Simulation summary

compound & symmetry & system & functional & remark & result \\
\hline
H-transfer step from adsorbed CH₂CHCH₂ to the Ir(111) surface, CH₂CHCH₂* → CH₂CHCH* + H* & - & - & harmonic transition-state theory on r²SCAN+rVV10//rev-vdW-DF2 & the same calculation in rev-vdW-DF2 missed its lab check on barriers & log10 of the forward rate constant in s⁻¹ (200 °C) 9.0; log10 of the forward rate constant in s⁻¹ (300 °C) 9.6; log10 of the forward rate constant in s⁻¹ (400 °C) 10.0; log10 of the backward rate constant in s⁻¹ (300 °C, per site at unit coverages) 7.4 \\
breaking of the Si–O bond in the SiO₂ model compound Si(OH)₂F-OSi(OH)₃ by HF combined with H₃PO₄ under aqueous conditions & - & associative route in 1 M pre-associated etchant with 3 extra explicit solvent waters & PBE0-D3(BJ)/SMD//B3LYP-D4 & this method missed its lab check; in ωB97M-V/SMD it lies below a neighboring minimum, so is no barrier from that side & Gibbs energy of the third transition state relative to the separated reactants (Si-O breaks, 25 °C) 38.5 kJ/mol \\
a single W adatom on monolayer WSe2 & - & - & r²SCAN+rVV10 & the adatom is metastable, as it's lower once it enters or rearranges the surface & distance to the nearest Se atom (at its lowest site) 2.58 Å; height above the clean surface's outermost atom (at its lowest site) 1.69 Å; Bader charge (at its lowest site) 0.42 e; magnitude of its Hirshfeld spin moment (at its lowest site) 4.33 μB \\
a-InGaZnO₄ & - & O atom (bonded to 2 Ga and 1 Zn; 2.82 Å from the defect) at an O vacancy holding one H (charge +1; as H on metal; the missing O was bonded to 2 Ga and 1 Zn; nearest metals Ga at 1.9 Å, Zn at 2.4 Å, Ga at 2.9 Å, Ga at 3.0 Å and In at 3.5 Å) & LAK on r²SCAN geometries & such values missed their lab check; a learned potential made the glass & quadrupole coupling C_Q of ¹⁷O 5.45 MHz \\
wurtzite Al₀.₆₇Sc₀.₃₃N with 8.33% of the anions replaced by P & - & fully relaxed, single Al₃₂Sc₁₆P₄N₄₄ SQS & r²SCAN+rVV10 & - & mean Bader charge of Al 2.48 e; mean Bader charge of Sc 1.87 e; mean Bader charge of N -2.29 e; mean Bader charge of P -2.06 e \\
single Ru adatom at a B step (with a triangular microfacet) of Ru(0001), with Sn in every third edge site & - & - & RPBE & functionals disagree on its spin; the added element's arrangement is assumed & energy at the step's foot relative to the terrace -0.386 eV \\
H₂O₂ + Si(OH)₂(SiH₃)₂ reaction yielding Si(OH)₂(OOH)(SiH₃) + SiH₄ in water & - & 1 M undissociated species in pure water, implicit solvent only & ωB97M-V/C-PCM//B3LYP-D4 & checked against only a few measurements & Gibbs energy of reaction at 25 °C -109.2 kJ/mol \\
model SiOCH: methylated a-SiO₂, 2.8 Si-CH₃ nm⁻², 1.4 OH nm⁻² & - & reaction O-H* + Ir(acac)3 → O-Ir(acac)2* + Hacac (Ir(acac)3 = tris(acetylacetonato)iridium) at a full inhibitor layer of (dimethylamino)trimethylsilane (bound by SiMe3(NMe2) + H* → SiC3H9* + C2H7N; 0.7 per nm²), in-plane cell area 1.45 nm², pressure of the gas 10 Pa & transition-state theory on rev-vdW-DF2//r²SCAN+rVV10 & not checked against measurements; crowded by its periodic images; one patch of a glass that a learned potential made; the slab may have a lower form; with estimated vibrations & Arrhenius activation energy of the reaction from the adsorbed state (250 °C) 2.51 eV; log10 of the rate constant of the reaction from the adsorbed state in s⁻¹ (250 °C) -13.7; log10 of the forward rate per site in s⁻¹, ignoring the reverse reaction (250 °C) -21.1 \\
gaseous Ni(CO)3(N2) & - & name: tricarbonyl(dinitrogen)nickel & ωB97M-V without VV10//ωB97X-D3(BJ) & - & dipole moment 1.23 D \\
wurtzite AlN with Mg on 16.7% of the cation sites and Ti on 16.7% of the cation sites & - & stress-free, one quasi-random Al32Mg8Ti8N48 cell & r²SCAN+rVV10 & not checked against measurements & lattice constant a 3.186 Å; lattice constant c 5.005 Å \\
electron-induced heterolysis C₃H₆ → C₂H₃⁺ + CH₃⁻ in the gas phase & - & parent molecule: propene & B2GP-PLYP-D3(BJ)//ωB97X-D3(BJ) & not checked against measurements & thermochemical threshold energy at 0 K 12.86 eV \\
one Li atom on free-standing graphene with a trivacancy & - & at the transition state for passing through & r²SCAN+rVV10 & - & distance from the sheet's mid-plane 0.00 Å; Bader charge of Li 0.87 e; shortest Li-C distance 1.87 Å; deformation energy of the sheet 0.38 eV \\
the gas-phase dissociation V(NEtMe)4⁺ → V(NEtMe)3⁺ (rearranged) + NEtMe & - & - & ωB97M-V//ωB97X-D3(BJ) & not checked against measurements & dissociation energy at 0 K 2.67 eV \\
hexagonal Y₂Ni₁₂As₇ & P6̄ & r2SCAN-optimized geometry & DFT (r2SCAN) & - & product ρλ of resistivity and mean free path (constant mean free path, along a) 49.1 ×10⁻¹⁶ Ω m²; product ρλ of resistivity and mean free path (constant mean free path, along c) 14.4 ×10⁻¹⁶ Ω m²; product ρλ of resistivity and mean free path (constant mean free path, from the conductivity's mean over directions) 27.2 ×10⁻¹⁶ Ω m² \\
Lu(C₅H₅)₃ crystal & - & molecular crystal, space group P212121, 4 formula units per primitive cell, hypothetical packing copied from the Yb analogue & PBE0-D4//rev-vdW-DF2 & the same calculation in rev-vdW-DF2 missed its lab check on differences between like compounds; melting and decomposition are ignored; this method overstates metal-organics' vapor pressures, on average over tenfold & log10 of the vapor pressure in Pa (25 °C) -1.3; log10 of the vapor pressure in Pa (125 °C) 3.0; log10 of the vapor pressure in Pa (175 °C) 4.3; log10 of the vapor pressure in Pa (225 °C) 5.4; sublimation temperature at a vapor pressure of 1 Torr 373 K \\
amorphous In-Ga-Zn-O (In:Ga:Zn = 2:1:2) & - & O atom (bonded to 2 Ga and 2 Zn; to 1 Ga and 2 Zn without the defect; 3.93 Å from the defect) at interstitial H (charge +1; as a hydroxyl; nearest metals Ga at 2.3 Å, Ga at 2.3 Å, Zn at 2.7 Å, In at 2.8 Å and Zn at 3.0 Å) & LAK on r²SCAN geometries & such values missed their lab check; a learned potential made the glass & quadrupole coupling C_Q of ¹⁷O 3.43 MHz \\
amorphous In-Ga-Zn-O (In:Ga:Zn = 2:1:1) & - & O atom (bonded to 3 In; to 4 In without the defect; 3.04 Å from the defect) at an O vacancy holding one H (charge -1; as H on metal; the missing O was bonded to 3 In and 1 Zn; nearest metals Ga at 1.6 Å, In at 1.7 Å, In at 2.4 Å, Zn at 3.0 Å and In at 3.6 Å) & LAK on r²SCAN geometries & such values missed their lab check; a learned potential made the glass; metals trap two of the electrons, and in HSE06 such forms are almost never as stable as charge +1 & quadrupole coupling C_Q of ¹⁷O -5.01 MHz \\
H2S adsorbed on bare In0.5Ga0.5As(110) & - & coverage 0.69 per nm², intact & RPBE-D3//r²SCAN+rVV10 & the same calculation in r2SCAN+rVV10 missed its lab check; the alloy is an ordered stand-in & adsorption energy (negative if bound) -0.68 eV \\
a-In-Zn-O (In:Zn = 2:1) containing an F_i defect & - & fluoride site at q = -1, F–Zn bond lengths 2.01, 2.08 and 2.29 Å, E_F at the CBM, referenced to ½F₂ & HISS & a learned potential made the glass; not checked against measurements; one site in one model & formation energy (charge -1) -3.37 eV \\
hexagonal YNi₂Al₃ & P6/mmm & r2SCAN-optimized geometry & r²SCAN + Boltzmann transport with a constant mean free path & this method missed its lab check; the mean Hall coefficient's sign depends on the scattering that is assumed & ordinary weak-field Hall coefficient at 295 K (negative if electron-like) (field along a) 1.57 ×10⁻¹⁰ m³/C; ordinary weak-field Hall coefficient at 295 K (negative if electron-like) (field along c) -10.5 ×10⁻¹⁰ m³/C; ordinary weak-field Hall coefficient at 295 K (negative if electron-like) (averaged over directions) -2.45 ×10⁻¹⁰ m³/C \\
tetragonal Al₃Hf & I4/mmm & vacancy on the Al sublattice (V_Al), 4d Wyckoff site of Al, TiAl3 structure type, Pearson symbol tI8 & DFT (r2SCAN) & - & relaxation volume (256-site supercell) -0.9 Å³; distance from the vacant site to the nearest Al atom 2.81 Å \\
cubic BAs & F4̄3m & Na at an interstitial site (Naᵢ), charge state +1, free-carrier scattering neglected, defect concentration 1 × 10²⁰ cm⁻³ & PBEsol (partly with r²SCAN force constants) + T-matrix and Boltzmann transport & the same calculation in r2SCAN missed its lab check on dopants that give free carriers & mean phonon-defect scattering rate from the force-constant change alone (1.5 THz) 0.14 ns⁻¹; mean phonon-defect scattering rate from the force-constant change alone (2 THz) 0.46 ns⁻¹; mean phonon-defect scattering rate from the force-constant change alone (3 THz) 2.9 ns⁻¹; mean phonon-defect scattering rate from the force-constant change alone (4 THz) 20 ns⁻¹; mean phonon-defect scattering rate from the force-constant change alone (6 THz) 93 ns⁻¹; mean phonon-defect scattering rate from the force-constant change alone (8 THz) 75 ns⁻¹ \\
gas-phase reaction PH3 + HF → PH2F + H2 & - & - & ωB97M-V//PBE0-D3(BJ) & not checked against measurements; the barrier from the reactants' complex may be much higher & activation enthalpy at 298 K (one step, from separated reactants) 254.8 kJ/mol; Gibbs energy of activation at 298 K and 1 bar (one step, from separated reactants) 288 kJ/mol; Gibbs energy of activation at 500 K and 1 bar (one step, from separated reactants) 312 kJ/mol; Gibbs energy of activation at 700 K and 1 bar (one step, from separated reactants) 336 kJ/mol \\
the gas-phase ion-pair formation e⁻ + Ru(C4H6) → Ru⁻ + 1,3-C4H6⁺ + e⁻ & - & ligand: butadiene & B2GP-PLYP-D3(BJ)//ωB97X-D3(BJ) & not checked against measurements; an atom's spin-orbit lowering may be too small & thermochemical threshold energy at 0 K 10.49 eV \\
rutile-type TiO₂ with 1 Be and 2 Ta substituted on the Ti sublattice per 16-formula-unit cell & - & energetically most favorable arrangement found, stress-free monoclinic cell (Cm), referred to ideal rutile axes with a ≤ b & DFT-PBEsol & not checked against measurements; the rutile cell is partly reconstructed; the rutile cell can't hold a distortion that may lower it; the cell is polar, so this may be a frozen ferroelectric's response; undoped rutile TiO2 comes out much too soft; includes local shifts around the defects & ionic polarization from formal charges 13.1 μC/cm² \\
gas-phase reaction RhBr3 + NH3 → RhBr2(NH2) + HBr & - & - & r²SCAN-D4//PBE0-D3(BJ) & not checked against measurements; a ground state's spin is unsure & reaction enthalpy at 298 K 32.5 kJ/mol \\
gaseous ReMe3 & - & name: trimethylrhenium & B2GP-PLYP-D3(BJ)//ωB97X-D3(BJ) & not checked against measurements; spin-contaminated & vertical electron affinity 0.11 eV \\
gas-phase reaction NbF₅(PH₃)⁻ → NbF₄(PH₃)⁻ + F & - & - & ωB97M-V//ωB97X-D3(BJ) & not checked against measurements; a ground state's spin is unsure & dissociation energy at 0 K 5.72 eV \\
wurtzite GaN co-doped with Ca (16.7% of cation sites) and Nb (8.33% of cation sites) & - & fully relaxed, single Ga₃₆Ca₈Nb₄N₄₈ SQS & DFT (LDA) & not checked against measurements & longitudinal sound speed along c at open circuit 6.89 km/s \\
single Sn atom adsorbed on free-standing puckered SnSe monolayer & - & - & hybrid DFT (HSE06) & not checked against measurements & binding energy of the free neutral atom to the sheet (positive if bound) 1.60 eV \\
gas-phase reaction ZnMe(nBu) → ZnMe + nBu & - & - & a collision-limit estimate on ωB97M(2)//PBE0-D3(BJ) & not checked against measurements & log10 of an upper bound on the high-pressure rate constant in s⁻¹ (200 °C) -14.0; log10 of an upper bound on the high-pressure rate constant in s⁻¹ (300 °C) -8.3; log10 of an upper bound on the high-pressure rate constant in s⁻¹ (400 °C) -4.3 \\
vacant O site with 2 N occupying 2 adjacent O sites, near the amorphous HfO₂/amorphous In₂O₃ interface & - & 2.4 Å deep in a-In₂O₃, measured from interface 1 & DFT (r2SCAN) & one site in one model; a metastable level in HSE06; the glass itself may hold the carrier; a nearby site is lower; a lower state of another sort isn't counted; the same calculation in HSE06 missed its lab check & transition level above valence band of amorphous In2O3 (+2/+1) 0.45 eV \\